DFT results

We ran B2GP-PLYP-D3(BJ)//ωB97X-D3(BJ) on the gas-phase dissociative ionization e⁻ + PtCl2 → PtCl⁺ + Cl + 2 e⁻ (remark: not checked against measurements) and found that its Eth (thermochemical, 0 K) is 13.03 eV.
When a free-standing (100) film of 8 cation layers cut from brookite (Pbca) TiO2 (indexed on a 9.2 × 5.4 × 5.1 Å cell, bare) is calculated with one-shot HSE06 on r²SCAN+rVV10 orbitals and geometries (remark: not checked against measurements; one-shot gaps come out too wide in this compound; the k-mesh can miss a band edge), the electron affinity averaged over both surfaces is 4.51 eV and the calculated energy band gap (counting any surface states) is 4.23 eV.
When the reactant complex of the gas-phase ligand exchange TiCpCl3 + AlH3 → TiHCpCl2 + AlH2Cl (singlet) is calculated with ωB97M-V//ωB97X-D3(BJ) (remark: not checked against measurements), the enthalpy change from the free reactants at 298 K is -49.5 kJ mol⁻¹.
When a Ta atom (in C8H24N4Ta; bonded to 4 N, and to Mo of the surface) of the adsorbed product of the step Ta(NMe2)5 → Ta(NMe2)4* + NMe2* on bare (110)-oriented molybdenum surface (coverage 0.89 per nm²) is calculated with RPBE ΔSCF on r²SCAN+rVV10 geometries (remark: its lab check passed, but had no case like this; its calibration, in a metal, may not carry over; the product may have lower forms; less sure for a transition metal in a compound), the Ta 4f7/2 XPS peak position on a Fermi-referenced binding-energy scale calibrated with one measured line is 23.72 eV.